Simulation summary

Sr2Ni3IrGe4 [P-4m2, #115]
functional: r2SCAN meta-GGA
plasma frequency: 4.27 eV
rms Fermi velocity: 5.08 ×10⁵ m/s
resistivity times mean free path: 14.4 ×10⁻¹⁶ Ω m²
lowest plasma frequency: 2.79 eV
highest plasma frequency: 4.84 eV
resistivity times mean free path along best axis: 10.9 ×10⁻¹⁶ Ω m²

HfTi3Si4 [Pm, #6]
functional: r2SCAN meta-GGA
plasma frequency: 2.46 eV
rms Fermi velocity: 3.93 ×10⁵ m/s
resistivity times mean free path: 32.8 ×10⁻¹⁶ Ω m²
lowest plasma frequency: 2.42 eV
highest plasma frequency: 2.51 eV
resistivity times mean free path along best axis: 30.7 ×10⁻¹⁶ Ω m²

Sr2Ni2AsP [P-6m2, #187]
functional: r2SCAN meta-GGA
plasma frequency: 4.25 eV
rms Fermi velocity: 4.53 ×10⁵ m/s
resistivity times mean free path: 15.0 ×10⁻¹⁶ Ω m²
lowest plasma frequency: 0.64 eV
highest plasma frequency: 5.18 eV
resistivity times mean free path along best axis: 10.3 ×10⁻¹⁶ Ω m²

LaSc2MgPd4 [R-3m, #166]
functional: r2SCAN meta-GGA
plasma frequency: 3.21 eV
rms Fermi velocity: 3.32 ×10⁵ m/s
resistivity times mean free path: 18.1 ×10⁻¹⁶ Ω m²
lowest plasma frequency: 2.51 eV
highest plasma frequency: 3.51 eV
resistivity times mean free path along best axis: 15.5 ×10⁻¹⁶ Ω m²

PtAu2Sn3 [R-3c]
functional: r2SCAN meta-GGA
plasma frequency: 5.92 eV
rms Fermi velocity: 9.67 ×10⁵ m/s
resistivity times mean free path: 14.4 ×10⁻¹⁶ Ω m²
lowest plasma frequency: 5.76 eV
highest plasma frequency: 5.99 eV
resistivity times mean free path along best axis: 14.2 ×10⁻¹⁶ Ω m²

PtAgZn4 [C2/m, #12]
functional: r2SCAN meta-GGA
plasma frequency: 7.08 eV
rms Fermi velocity: 10.5 ×10⁵ m/s
resistivity times mean free path: 10.9 ×10⁻¹⁶ Ω m²
lowest plasma frequency: 6.27 eV
highest plasma frequency: 7.80 eV
resistivity times mean free path along best axis: 9.28 ×10⁻¹⁶ Ω m²

Ti4CSb [C2/c, #15]
functional: r2SCAN meta-GGA
plasma frequency: 1.92 eV
rms Fermi velocity: 1.82 ×10⁵ m/s
resistivity times mean free path: 25.5 ×10⁻¹⁶ Ω m²
lowest plasma frequency: 1.67 eV
highest plasma frequency: 2.21 eV
resistivity times mean free path along best axis: 20.1 ×10⁻¹⁶ Ω m²

Cr4Al13Si4 [F-43m, #216]
functional: r2SCAN meta-GGA
plasma frequency: 1.77 eV
rms Fermi velocity: 3.21 ×10⁵ m/s
resistivity times mean free path: 54.2 ×10⁻¹⁶ Ω m²
spin polarisation of current: 29 %

beta-Sn [I41/amd, #141]
functional: r2SCAN meta-GGA
plasma frequency: 9.14 eV
rms Fermi velocity: 14.3 ×10⁵ m/s
resistivity times mean free path: 8.71 ×10⁻¹⁶ Ω m²
lowest plasma frequency: 8.46 eV
highest plasma frequency: 9.47 eV
resistivity times mean free path along best axis: 8.32 ×10⁻¹⁶ Ω m²

ScAu2In [P4/mmm, #123]
functional: r2SCAN meta-GGA
plasma frequency: 5.53 eV
rms Fermi velocity: 7.77 ×10⁵ m/s
resistivity times mean free path: 13.2 ×10⁻¹⁶ Ω m²
lowest plasma frequency: 5.17 eV
highest plasma frequency: 5.70 eV
resistivity times mean free path along best axis: 12.6 ×10⁻¹⁶ Ω m²

Ba7Sr2 [P-62m, #189]
functional: r2SCAN meta-GGA
plasma frequency: 1.37 eV
rms Fermi velocity: 2.09 ×10⁵ m/s
resistivity times mean free path: 58.9 ×10⁻¹⁶ Ω m²
lowest plasma frequency: 1.06 eV
highest plasma frequency: 1.85 eV
resistivity times mean free path along best axis: 32.7 ×10⁻¹⁶ Ω m²

Ga2Al2Sn [P4/mbm]
functional: r2SCAN meta-GGA
plasma frequency: 9.02 eV
rms Fermi velocity: 12.5 ×10⁵ m/s
resistivity times mean free path: 8.07 ×10⁻¹⁶ Ω m²
lowest plasma frequency: 8.19 eV
highest plasma frequency: 10.48 eV
resistivity times mean free path along best axis: 6.38 ×10⁻¹⁶ Ω m²